* Ba2PdAu6Si (R-3m), neutral Pd-on-Au antisite, 30-atom cell, from the pure elements: PBEsol defect formation enthalpy ΔHf -0.19 eV
* LaCuPdSb2 (P4/nmm), neutral Cu-on-Sb antisite (4-fold site), 40-atom cell, from the pure elements: optB88-vdW (remark: doubtful: it includes the strain energy of another functional's geometry) defect formation enthalpy ΔHf -0.31 eV
* MgSc2GeO6 (R3), neutral magnesium-on-scandium antisite (site 1 of 2), supercell size: 40 atoms, reference: pure elements: HSE06 (remark: doubtful: it includes the strain energy of another functional's geometry) defect formation enthalpy ΔHf 5.79 eV
* MgZr3C2 (P63/mmc), neutral magnesium-on-zirconium antisite (6-fold site), supercell size: 36 atoms, reference: pure elements: PET-MAD-S 1.6 (machine-learned potential) defect formation enthalpy ΔHf 2.84 eV
* Sr2LuBiO6 (C2/m), neutral lutetium-on-strontium antisite, supercell size: 30 atoms, reference: pure elements: r2SCAN+D4 defect formation enthalpy ΔHf -1.07 eV
* Nb6Mn3O11 (P-3m1), neutral oxygen vacancy (next to 2 Mn and 2 Nb), supercell size: 40 atoms, reference: pure elements: HSE06 (remark: not the ground state; doubtful: it includes the strain energy of another functional's geometry) defect formation enthalpy ΔHf 5.62 eV
* Hf3Zr2N5 (Cm), neutral hafnium vacancy (site 2 of 3), supercell size: 30 atoms, reference: pure elements: optB88-vdW (remark: doubtful: it includes the strain energy of another functional's geometry) defect formation enthalpy ΔHf 3.14 eV
* YAuBi2 (P4/mmm), neutral gold vacancy, supercell size: 32 atoms, reference: pure elements: MACE-MPA-0 (machine-learned potential) defect formation enthalpy ΔHf 0.62 eV